Computed values

According to r2SCAN+rVV10//rev-vdW-DF2, Ru(acac)3* → Ru(acac)2* + acac* on Zn-precovered Ru(0001) (15.7 Zn/nm²) (1.59 nm² cell, acac: acetylacetonate) (remark: the same calculation in rev-vdW-DF2 missed its lab check on clean surfaces' barriers; DFT didn't follow the whole path) has an activation barrier from the adsorbed reactant of 0.46 eV and an energy of the transition state relative to the gas-phase reactant of -0.28 eV. At the optB88-vdW//rev-vdW-DF2 level, the reaction MoCl5* → MoCl4* + Cl* on Si-terminated tetragonal MoSi2(112) precovered with 5.6 I per nm² (1.24 nm² cell) (remark: the same calculation in rev-vdW-DF2 missed its lab check on clean surfaces' barriers; the surface itself rearranges; the layer rearranges into a higher form than its reference, and a lower one may exist; the search may have missed a lower arrangement of the layer) shows an activation barrier from the adsorbed reactant of 0.24 eV and a reverse activation barrier from the separately adsorbed products of 0.11 eV. According to RPBE//rev-vdW-DF2, the reaction Rh(EtCp)(cod)* → Rh(EtCp)* + cod* on Rh(111) precovered with 5.7 CO per nm² (1.57 nm² cell, cod: 1,5-cyclooctadiene) (remark: the barrier may be too high, as the path starts above the reactants' lowest state; DFT didn't follow the whole path) has an activation barrier from the adsorbed reactant of 2.45 eV. At the RPBE//rev-vdW-DF2 level, the reaction CH3CH2I* → CH3CHI* + H* on Ir(111) precovered with 3.1 acac per nm² (1.61 nm² cell, acac: acetylacetonate) (remark: the layer has a lower arrangement that the search missed; the layer rearranges into a higher form than its reference, and a lower one may exist; the search may have missed a lower arrangement of the layer; the reactant is unbound in this method, so this means little) shows an activation barrier from the adsorbed reactant of 3.39 eV. At the rev-vdW-DF2 level, MoH2Cp2* → MoH2(Cp)* + (Cp)* on Mo(110) precovered with 11.4 O per nm² (in-plane cell area 1.75 nm²) (remark: this method missed its lab check on clean surfaces' barriers; an adsorbate's ring lies on the surface, and has nearly left its metal; the layer has a lower arrangement that the search missed; the barrier may be far too high, as the path may not begin at the reactant's lowest pose; the saddle has no imaginary mode on a rigid slab; the layer rearranges into a higher form than its reference, and a lower one may exist) shows an activation barrier from the adsorbed reactant of 0.79 eV. According to r2SCAN+rVV10//rev-vdW-DF2, SiH$_4$(ads) → SiH$_3$(ads) + H(ads) on CoSi$_2$(111) (Si termination, Cl precoverage 9.9 nm⁻²) (in-plane cell area 1.12 nm²) (remark: the same calculation in rev-vdW-DF2 missed its lab check on clean surfaces' barriers; the surface itself rearranges; the layer has a lower arrangement that the search missed; the layer rearranges into a higher form than its reference, and a lower one may exist; may include a further rebuilding of the surface) has an activation barrier from the adsorbed reactant of 2.00 eV. According to r2SCAN+rVV10//rev-vdW-DF2, the reaction Ni(iPr-amd)2* → Ni(CH3CH(CH2)NC(CH3)NCH(CH3)CH3)(iPr-amd)* + H* on Al/Ni-terminated NiAl(110) precovered with 0.6 iPr-amd per nm² (1.64 nm² cell, iPr-amd: N,N'-diisopropylacetamidinate) (remark: the same calculation in rev-vdW-DF2 missed its lab check on clean surfaces' barriers; the layer rearranges into a higher form than its reference, and a lower one may exist) has an activation barrier from the adsorbed reactant of 0.97 eV. According to r2SCAN+rVV10//rev-vdW-DF2, the reaction Ru(acac)2(CO)2* → Ru(acac)(CO)2* + acac* on Al/Ru-terminated RuAl(110) (acac: acetylacetonate) (remark: the same calculation in rev-vdW-DF2 missed its lab check; DFT didn't follow the whole path; the slab's lower magnetic state isn't used) has an activation barrier from the adsorbed reactant of 0.80 eV and an energy of the transition state relative to the gas-phase reactant of -2.89 eV. According to optB88-vdW//rev-vdW-DF2, the reaction Al(dmap)Cl2* → Al(dmap)Cl* + Cl* on Al/Cu-terminated η2-CuAl(001) (axes b < c < a) (dmap: 1-dimethylamino-2-propoxide) (remark: the same calculation in rev-vdW-DF2 missed its lab check) has an activation barrier from the adsorbed reactant of 0.15 eV and an energy of the transition state relative to the gas-phase reactant of -1.96 eV.